* CoPdAgIn (Pmmm): PBEsol (remark: doubtful: it relaxed to a cell whose proportions differ from the given one's by over 8%; without LO-TO splitting) highest phonon wavenumber at q = 0 (without LO–TO splitting) 212 cm-1
* cobalt monoboride (Pnma), under biaxial strain of -1.6% in the (001) plane: r2SCAN average DOS within approximately ±0.2 eV of the Fermi level 0.160 states/eV per atom, strain-induced change in total energy 6.495 meV/atom, average in-plane stress (σ_xx + σ_yy)/2 (tensile > 0) -8.969 GPa
* Sc2GaAlN4 (P4/mmm): r2SCAN50 calculated minimum vertical band gap 4.906 eV
* Heusler MnCo2Sb (Fm-3m): r2SCAN formation enthalpy -0.19 eV per atom